Simulation summary

Compound; Space group; System; Method; Result
ordered Cd0.2Zn0.8S(11-20) surface; R3m, #160; -; band alignment in G0W0 (on r²SCAN's bands); "quasiparticle ionisation energy (IE) from G_0W_0 7.03 eV; G0W0 electron affinity of the most stable surface 4.00 eV"
Te4O9; R-3; (0001) surface; band alignment in G0W0 (on r²SCAN's bands); "quasiparticle ionisation energy (IE) from G_0W_0 7.99 eV; G0W0 electron affinity 3.78 eV"
ordered Mg0.2Hg0.8Te(100) surface; I-4, #82; -; band alignment in G0W0 (on r²SCAN's bands); "quasiparticle ionisation energy (IE) from G_0W_0 5.64 eV; G0W0 electron affinity of the most stable surface 5.03 eV"
chalcopyrite silver aluminium diselenide(101) surface; I-42d, #122; -; band alignment in G0W0 (on r²SCAN's bands); "quasiparticle ionisation energy (IE) from G_0W_0 6.86 eV; G0W0 electron affinity 4.24 eV"